Calculated properties

GaZrIr$_{2}$ in I4/mmm, #139 by PBE -> bulk modulus B$_{0}$ 209 GPa
SnAg$_{2}$Mg in Pmmn, #59 by PBE -> bulk modulus B$_{0}$ 65 GPa
BeAlCrO4 in C2/m by PBE -> bulk modulus B$_{0}$ 197 GPa
ZrPbO$_{4}$ in I4$_{1}$/a, #88 by r2SCAN -> bulk modulus B$_{0}$ 172 GPa
Be$_{2}$TaScB$_{2}$ in P$\bar{3}$m1, #164 by r2SCAN -> bulk modulus B$_{0}$ 177 GPa
Sn9Si16O30S20 in P-1 by r²SCAN+rVV10 -> bulk modulus B$_{0}$ 33 GPa
TlRbSe in C2/m, #12 by r²SCAN+rVV10 -> bulk modulus B$_{0}$ 20 GPa
AlMoO4 in P-421m by r²SCAN+U -> bulk modulus B$_{0}$ 240 GPa
Ta$_{8}$LaN in I4mm, #107 by r2SCAN -> bulk modulus B$_{0}$ 123 GPa
TiCaN$_{2}$ in P2/c, #13 by r2SCAN -> bulk modulus B$_{0}$ 146 GPa
Hf$_{2}$CaO$_{2}$ in R$\bar{3}$m, #166 by r2SCAN -> bulk modulus B$_{0}$ 163 GPa
Ti$_{2}$Na$_{2}$TeO$_{8}$ in P4$_{3}$2$_{1}$2, #96 by r²SCAN+rVV10 -> bulk modulus B$_{0}$ 66 GPa
calcium monoaluminate in P$\bar{1}$, #2 by r2SCAN -> bulk modulus B$_{0}$ 155 GPa
Ni$_{2}$ScGe$_{2}$ in I4/mmm, #139 by r2SCAN -> bulk modulus B$_{0}$ 135 GPa
MnIrAs in P-62m by r²SCAN+rVV10 -> bulk modulus B$_{0}$ 173 GPa
CrCu$_{4}$Br$_{6}$Cl in F$\bar{4}$3m, #216 by r²SCAN+U -> bulk modulus B$_{0}$ 40 GPa
sodium yttrium tetrafluoride in I4$_{1}$/amd, #141 by r2SCAN -> bulk modulus B$_{0}$ 77 GPa
InTi$_{5}$C$_{4}$ in R$\bar{3}$m, #166 by r2SCAN -> bulk modulus B$_{0}$ 187 GPa
ZnGd$_{2}$Sb$_{4}$ in I$\bar{4}$m2, #119 by r2SCAN -> bulk modulus B$_{0}$ 62 GPa
TiZr$_{2}$B$_{6}$ in P6/mmm, #191 by r2SCAN -> bulk modulus B$_{0}$ 247 GPa
GdPa4N5 in P4/nmm by r2SCAN -> bulk modulus B$_{0}$ 216 GPa
L12 Pt$_{3}$Lu in Pm$\bar{3}$m, #221, no spin by r2SCAN -> bulk modulus B$_{0}$ 202 GPa
Ga$_{2}$RuNi in Fm$\bar{3}$m, #225 by r2SCAN -> bulk modulus B$_{0}$ 201 GPa
CaYb2Mg3Si3 in Amm2 by r2SCAN -> bulk modulus B$_{0}$ 57 GPa